IrNi₇Ge₂Si₆ (Pm, #6) by DFT-PBE → distance from nickel to the closest atom in its first coordination shell 2.269 Å, longest Ni bond length in the first coordination shell 2.880 Å
Ti₃NiSi₄ (Pm, #6) by DFT-PBEsol → distance from nickel to the closest atom in its first coordination shell 2.273 Å, longest Ni bond length in the first coordination shell 2.855 Å
PtNi5 (P2/m) by DFT-PBE → distance from nickel to the closest atom in its first coordination shell 2.470 Å, longest Ni bond length in the first coordination shell 2.605 Å
PtRuNi2Si4 (Pm) by DFT-PBE → distance from nickel to the closest atom in its first coordination shell 2.307 Å, longest Ni bond length in the first coordination shell 2.868 Å
PbNiCl₄ (C2/m, #12) by rev-vdW-DF2 → distance from nickel to the closest atom in its first coordination shell 2.404 Å, longest Ni bond length in the first coordination shell 2.453 Å
Ni₃Zn₃Ge₂ (Pm, #6) by DFT-PBEsol → distance from nickel to the closest atom in its first coordination shell 2.489 Å, longest Ni bond length in the first coordination shell 2.745 Å
PdNi₅Al₆ (C2/m, #12) by DFT-PBEsol → distance from nickel to the closest atom in its first coordination shell 2.472 Å, longest Ni bond length in the first coordination shell 2.530 Å
RuNiSi₂ (P2₁, #4) by DFT-PBEsol → distance from nickel to the closest atom in its first coordination shell 2.353 Å, longest Ni bond length in the first coordination shell 2.881 Å
Fe₂Pt₃Ni (P2/m, #10) by DFT-PBE → distance from nickel to the closest atom in its first coordination shell 2.681 Å, longest Ni bond length in the first coordination shell 2.726 Å
Fe2Ni5 (C2/m) by DFT-PBEsol → distance from nickel to the closest atom in its first coordination shell 2.433 Å, longest Ni bond length in the first coordination shell 2.488 Å
PtNi₃Si₄ (Pm, #6) by DFT-PBEsol → distance from nickel to the closest atom in its first coordination shell 2.238 Å, longest Ni bond length in the first coordination shell 2.761 Å
Fe2CoNi (Cm) by DFT-PBE → distance from nickel to the closest atom in its first coordination shell 2.495 Å, longest Ni bond length in the first coordination shell 2.595 Å